Calculated properties

AlGaTa₆ (space group C2/m, monoclinic) (2 + 2 superlattice) was studied in PET-OMAD-S (machine-learned potential), where its ΔEf equals -0.14 eV/atom.